Computed values

Within DFT (r2SCAN), Am2O2BrCl (P4mm) (1 + 1 superlattice) is found to have a magnetization M of 2.00 μ_B/atom.
Within DFT (r2SCAN), RuCo<sub>3</sub>Ta<sub>2</sub> (R-3m) (remark: doubtful) is found to have a magnetization M of 0.79 μ_B/atom.
Within LAK, ZnFeZr<sub>2</sub> (P4/mmm) is found to have a magnetization M of 0.11 μ_B/atom.
CoFeC (P2/m) (superlattice with 1/1 periodicity) was studied in DFT (r2SCAN), where its magnetization M equals 0.65 μ_B/atom.